{"compound": "SnBiSbS4", "system": "As substituting for S (next to 3 Sb and 3 Sn) in a sheet, 1 in 16", "method": "PBE", "net spin moment of the cell [μB]": 1, "largest spin moment on one atom [μB]": 0.084}